Calculated properties

| compound | system | method | remark | initial-state ΔBE(O 1s) vs. the O mean in the defect-free film [eV] | initial-state ΔBE(O 1s) vs. the same atom without the defect [eV] |
|---|---|---|---|---|---|
| amorphous InGaZnO4 | O atom (bonded to 1 Ga and 2 Zn; to 2 Ga and 2 Zn without the defect; 3.92 Å from the defect) at an O vacancy holding one H (charge -1; as H on metal; the missing O was bonded to 1 In, 2 Ga and 1 Zn; nearest metals Ga at 1.8 Å, Ga at 2.1 Å, In at 2.3 Å, Zn at 2.4 Å and In at 3.7 Å) | DFT-r2SCAN | not checked against measurements; a learned potential made the glass; metals trap two of the electrons, and in HSE06 such forms are almost never as stable as charge +1; without the cell's charged background, about 0.2 eV higher per unit of positive charge; with the core hole its sign may differ | -0.33 | -0.91 |